Computed values

B1 C1 Nb2 in Amm2; AM05+SOC; density of states N(E) averaged over approximately EF ± 0.2 eV 0.391 states/eV per atom
Ge1 Pt2 Sn1 Ti2 in R3m; DFT-r2SCAN (remark: without LO-TO splitting); maximum zone-center phonon frequency (no LO-TO splitting) 293 cm⁻¹
S1 Se3 Sn5 Te1 in R3m; SevenNet-l3i5 (machine-learned potential); volume per atom 28.5 Å^3/atom
LaRuIn5 in P4/mmm; DFT-HSE06 (remark: without LO-TO splitting); maximum zone-center phonon frequency (no LO-TO splitting) 192 cm⁻¹
Li1 Na1 Ra1 Se4 Sn1 in I-4, +3.6% strain applied along the [001] axis; DD-PBE0; calculated electronic band gap 3.26 eV
Al1 Ba1 Pd1 Si2 in I4mm; DFT-HSE06; calculated electronic band gap 0.00 eV
Al2In2N2PAs in Pmm2; DFT-r2SCAN; longest Al–neighbour distance in the first coordination sphere 1.980 Å
4Hb-tantalum disulfide in P6_3/mmc, biaxially strained by -2.25% in the (11-20) plane; HSE06+D3(BJ); lowest ω_opt(Γ) (< 0 if imaginary) 31.13 cm⁻¹